Calculated properties

Within DFT (LDA), Y2Mn3Ni [R-3m] is found to have a density of 7.70 g/cm^3, an energy above the lowest-energy combination of other phases of 159 meV/atom and a DOS at the Fermi level of 1.17 per eV per atom.
Within DFT (r2SCAN), InNbS2 [P-6m2] is found to have a density of 5.60 g/cm^3, an energy above the lowest-energy combination of other phases of 38 meV/atom, an E_coh of 4.69 eV per atom and a DOS at the Fermi level of 0.40 per eV per atom.
Within r2SCAN+U, CuCoO2 [C2/m] is found to have a density of 6.48 g/cm^3 and an energy above the lowest-energy combination of other phases of 47 meV/atom.
Within DFT (r2SCAN), Mg4In5Ga3 [P-43m] is found to have a density of 5.17 g/cm^3, an E_coh of 2.40 eV per atom and a DOS at the Fermi level of 0.221 per eV per atom.
Sc2In2N3 [R-3m] was studied in DFT (r2SCAN), where its density equals 5.79 g/cm^3, its energy above the lowest-energy combination of other phases equals 174 meV/atom, its E_coh equals 4.99 eV per atom and its DOS at the Fermi level equals 0.11 per eV per atom.
Within r2SCAN+U+rVV10, Sr3Co2O5Br2 [Imm2] is found to have a density of 5.27 g/cm^3 and an energy above the lowest-energy combination of other phases of 21 meV/atom.
Ti2NbO5 [Pca21] was studied in r2SCAN+U, where its density equals 4.92 g/cm^3 and its energy above the lowest-energy combination of other phases equals 51 meV/atom.
Within r2SCAN+U+rVV10, MnCrF7 [P-1] is found to have a density of 3.92 g/cm^3 and an energy above the lowest-energy combination of other phases of 46 meV/atom.
SnMo2O7 [P2_1/c] was studied in r2SCAN+rVV10, where its density equals 6.03 g/cm^3, its energy above the lowest-energy combination of other phases equals 23 meV/atom, its E_coh equals 5.60 eV per atom and its DOS at the Fermi level equals 0.25 per eV per atom.
Within DFT (r2SCAN), NiZrWN4 [Pnma] is found to have a density of 7.48 g/cm^3 and an E_coh of 6.06 eV per atom.
Sm2MoMn3Ge4 [C222] was studied in DFT (r2SCAN), where its density equals 7.58 g/cm^3, its energy above the lowest-energy combination of other phases equals 25 meV/atom and its DOS at the Fermi level equals 0.51 per eV per atom.
LuGa4 [I4/mmm] was studied in DFT (r2SCAN), where its density equals 8.13 g/cm^3, its E_coh equals 3.50 eV per atom and its DOS at the Fermi level equals 0.291 per eV per atom.
ramsdellite MnO2 [Pnma] was studied in DFT (r2SCAN), where its density equals 4.88 g/cm^3, its energy above the lowest-energy combination of other phases equals 10 meV/atom and its E_coh equals 4.97 eV per atom. Measurements on it find a density of 4.83 g/cm³ (ramsdellite, measured specific gravity). Measurements on MnO2 (phase not stated) find a cohesive energy of 1299.1 kJ/mol (enthalpy of atomisation at 298 K).
BaGa2BiAs [P2_1/m] was studied in r2SCAN+rVV10, where its density equals 6.40 g/cm^3, its energy above the lowest-energy combination of other phases equals 87 meV/atom, its E_coh equals 3.37 eV per atom and its DOS at the Fermi level equals 0.01 per eV per atom.
Hf2SiAs3 [P-4m2] was studied in DFT (r2SCAN), where its density equals 9.33 g/cm^3, its energy above the lowest-energy combination of other phases equals 11 meV/atom, its E_coh equals 5.13 eV per atom and its DOS at the Fermi level equals 0.27 per eV per atom.
Within DFT (r2SCAN), Nb6C [P21/m] is found to have a density of 8.28 g/cm^3, an energy above the lowest-energy combination of other phases of 29 meV/atom, an E_coh of 6.82 eV per atom and a DOS at the Fermi level of 0.90 per eV per atom.